Q: What does DFT (LDA) give for AgAlCs2F6 [Fm-3m] (remark: doubtful: it includes the strain energy of another functional's geometry)?
A: The formation enthalpy is -2.95 eV atom⁻¹.

Q: What does DFT-PBEsol give for MoPt2Zn [P4/mmm]?
A: The formation enthalpy is -0.45 eV atom⁻¹.

Task: estimate the r²SCAN+D3(BJ) result for AgH4MoNS4 [I-4].
Answer: formation enthalpy -0.47 eV atom⁻¹

Q: What does r²SCAN-L give for A15 Mo3Pt?
A: The formation enthalpy is -0.08 eV atom⁻¹.

Task: estimate the DFT-HSE06 result for mercury telluride [P4_2/mnm].
Answer: formation enthalpy -0.24 eV atom⁻¹
In experiments on HgTe (F-43m), the formation enthalpy is -0.176 eV/atom (298 K).

Task: estimate the r²SCAN+rVV10 result for CoFe2Ni2Pt [P4mm].
Answer: formation enthalpy -0.07 eV atom⁻¹

Q: What does DFT-HSE06 give for SrLaYAg [P4mm] (remark: doubtful: it includes the strain energy of another functional's geometry)?
A: The formation enthalpy is -0.06 eV atom⁻¹.

Task: estimate the PET-OMAD-S (machine-learned potential) result for SnPb3Ge2Si2 [C2].
Answer: formation enthalpy 0.24 eV atom⁻¹

Q: What does DFT (LDA) give for Mg3Ir2RhSn3 [P-62m]?
A: The formation enthalpy is -0.44 eV atom⁻¹.

Task: estimate the TPSS result for Ga4MgPt2Sr [Amm2] (remark: doubtful: it includes the strain energy of another functional's geometry).
Answer: formation enthalpy -0.61 eV atom⁻¹

Task: estimate the r²SCAN-L result for PtW [P-1] (remark: doubtful: it includes the strain energy of another functional's geometry).
Answer: formation enthalpy -0.11 eV atom⁻¹

Task: estimate the PET-OMat-S (machine-learned potential) result for ZrCdNAs [R-3m].
Answer: formation enthalpy -0.71 eV atom⁻¹

Q: What does DFT-r2SCAN give for ScIrRhGa [F-43m]?
A: The formation enthalpy is -0.97 eV atom⁻¹.

Task: estimate the r²SCAN+SOC result for Mo2AlC MAX phase [P63/mmc].
Answer: formation enthalpy -0.20 eV atom⁻¹

Task: estimate the SevenNet-l3i5 (machine-learned potential) result for CrPt5 [P-62m] (remark: not the ground state).
Answer: formation enthalpy -0.12 eV atom⁻¹

Q: What does DFT-r2SCAN give for GeSi9Sn2 [P3m1]?
A: The formation enthalpy is 0.12 eV atom⁻¹.

Task: estimate the PET-MAD-S 1.6 (machine-learned potential) result for KLiCdS2 [I-4m2].
Answer: formation enthalpy -1.25 eV atom⁻¹

Q: What does SCAN give for Ag2MgSiTe4 [I-42m] (remark: doubtful: it includes the strain energy of another functional's geometry)?
A: The formation enthalpy is -0.28 eV atom⁻¹.

Q: What does DFT-PBEsol give for Cd2Se3Zn [Cc]?
A: The formation enthalpy is -0.60 eV atom⁻¹.

Q: What does DFT-PBEsol give for GaHfZnZr [I-4m2]?
A: The formation enthalpy is -0.39 eV atom⁻¹.

Task: estimate the PET-OMat-S (machine-learned potential) result for CHf2N2Nb [I4mm].
Answer: formation enthalpy -1.31 eV atom⁻¹

Task: estimate the DFT-PBEsol result for O8SnSr6 [Fm-3m].
Answer: formation enthalpy -2.64 eV atom⁻¹

Q: What does DFT-HSE06 give for Ge4HfMo [C2/m]?
A: The formation enthalpy is -0.23 eV atom⁻¹.

Q: What does DFT-r2SCAN give for BaCu2Sn2 [C2/m]?
A: The formation enthalpy is -0.38 eV atom⁻¹.